Computed values

PET-OMat-S+D3(BJ) (machine-learned potential) gives NaKInGaF6 (space group F-43m) a softest optical mode frequency at q = 0 (negative if unstable) of 12.80 cm^-1.
DFT-PBEsol gives Ga2GeTe (space group I-42d, no. 122) a softest optical mode frequency at q = 0 (negative if unstable) of 53.68 cm^-1.
DFT-r2SCAN predicts that Zr8Pt2AgAu (space group I4/mmm) (-2.4% biaxial strain in the (100) plane) has a softest optical mode frequency at q = 0 (negative if unstable) of 28.06 cm^-1.
HSE06+D3 predicts that BeSe (beryllium selenide) (space group P4/nmm, no. 129) (+0.5% [100] uniaxial strain) has a softest optical mode frequency at q = 0 (negative if unstable) of 136.3 cm^-1.
DFT-r2SCAN predicts that CuAg2Mg (space group I4/mmm, no. 139) (ε_biax = +1.2% in the (110) plane) has a softest optical mode frequency at q = 0 (negative if unstable) of 85.77 cm^-1.
DFT-r2SCAN predicts that Al4In3As7 (space group R3m, no. 160) has a softest optical mode frequency at q = 0 (negative if unstable) of 31.37 cm^-1, a directionally averaged lattice thermal conductivity κ_L at 300 K of 21.17 W m-1 K-1, a phonon thermal conductivity κ_ph in the plane normal to c at 300 K of 25.51 W m-1 K-1, a c-axis lattice thermal conductivity at 300 K of 12.48 W m-1 K-1 and a lattice thermal conductivity (κ_xx + κ_yy + κ_zz)/3 at 300 K with one isotope per element of 21.20 W m-1 K-1.
DFT-PBEsol gives Zr2CaSrN4 (space group P4mm, no. 99) (fixed SrCaTi2N4 cell) a softest optical mode frequency at q = 0 (negative if unstable) of -64.96 cm^-1.
PET-MAD-S 1.6 (machine-learned potential) predicts that HfAg2Sr2Se5 (space group C2/m, no. 12) has a softest optical mode frequency at q = 0 (negative if unstable) of 10.13 cm^-1.
PET-MAD-S 1.6 (machine-learned potential) predicts that PtMo2Nb (space group P4/mmm, no. 123) has a softest optical mode frequency at q = 0 (negative if unstable) of 80.17 cm^-1.
DFT-r2SCAN predicts that RbO4Cl (space group I-42m, no. 121) has a softest optical mode frequency at q = 0 (negative if unstable) of 29.77 cm^-1.
PET-MAD-S 1.6 (machine-learned potential) predicts that Nb4Zr4SiGe3 (space group I4mm, no. 107) has a softest optical mode frequency at q = 0 (negative if unstable) of 32.08 cm^-1.
DFT-PBEsol predicts that Ga4CdSb4Te (space group R3m, no. 160) has a softest optical mode frequency at q = 0 (negative if unstable) of 26.82 cm^-1, a directionally averaged lattice thermal conductivity κ_L at 300 K of 7.804 W m-1 K-1, a phonon thermal conductivity κ_ph in the plane normal to c at 300 K of 9.230 W m-1 K-1 and a lattice thermal conductivity (κ_xx + κ_yy + κ_zz)/3 at 300 K with one isotope per element of 7.954 W m-1 K-1.
DFT-HSE06 gives AgLi2Cl3 (space group Immm, no. 71) a softest optical mode frequency at q = 0 (negative if unstable) of -91.80 cm^-1.
DFT-r2SCAN predicts that NiCu2SiO4 (space group P2/m, no. 10) has a softest optical mode frequency at q = 0 (negative if unstable) of 89.58 cm^-1.
r²SCAN+rVV10 gives WOBr3 (tungsten oxytribromide) (space group C2/m, no. 12) (+2% [100] uniaxial strain) a softest optical mode frequency at q = 0 (negative if unstable) of 32.24 cm^-1.
bond-order (force field) gives zinc-blende gallium arsenide (space group F-43m, no. 216) (+6.75% shear deformation between [001] and [110]) a softest optical mode frequency at q = 0 (negative if unstable) of 303.0 cm^-1.
DFT-PBEsol predicts that MgCN2 (magnesium cyanamide) (space group R-3m, no. 166) has a softest optical mode frequency at q = 0 (negative if unstable) of 257.2 cm^-1, a directionally averaged lattice thermal conductivity κ_L at 300 K of 23.44 W m-1 K-1, a phonon thermal conductivity κ_ph in the plane normal to c at 300 K of 21.98 W m-1 K-1 and a lattice thermal conductivity (κ_xx + κ_yy + κ_zz)/3 at 300 K with one isotope per element of 24.16 W m-1 K-1.
DFT-r2SCAN gives GaRh2Ge (space group Fm-3m, no. 225) a softest optical mode frequency at q = 0 (negative if unstable) of 133.2 cm^-1.
GFN1-xTB (tight binding) predicts that epsilon-dititanium nitride has a softest optical mode frequency at q = 0 (negative if unstable) of -141.2 cm^-1.
MACE-MPA-0 (machine-learned potential) gives Sr2SnO4 (space group Cmce) (at 2.5 GPa) a softest optical mode frequency at q = 0 (negative if unstable) of -32.29 cm^-1.
rVV10 gives GaIn3Se2S2 (space group R3m, no. 160) (+2% (0001) biaxial strain, out-of-plane dimension fixed) a softest optical mode frequency at q = 0 (negative if unstable) of 18.65 cm^-1.
DFT-r2SCAN gives Zn4CdMgS6 (space group P3m1, no. 156) a softest optical mode frequency at q = 0 (negative if unstable) of 32.75 cm^-1, a directionally averaged lattice thermal conductivity κ_L at 300 K of 10.59 W m-1 K-1, a phonon thermal conductivity κ_ph in the plane normal to c at 300 K of 12.38 W m-1 K-1 and a lattice thermal conductivity (κ_xx + κ_yy + κ_zz)/3 at 300 K with one isotope per element of 11.04 W m-1 K-1.
optB86b-vdW predicts that TeSe2 (space group C2, no. 5) (remark: doubtful: it relaxed to a cell whose proportions differ from the given one's by over 8%) has a softest optical mode frequency at q = 0 (negative if unstable) of 94.49 cm^-1.
PBEsol+D3 gives SnSrS3 (space group R-3c, no. 167) a softest optical mode frequency at q = 0 (negative if unstable) of -78.93 cm^-1.